Simulation summary

We ran HSE06 on rhombohedral Ga1 H6 Ti1 (R-3m) and found that its cell volume per atom is 6 A^3/atom.
We ran HSE06 on Al4InP2Sb3 (Imm2) and found that its cell volume per atom is 26 A^3/atom.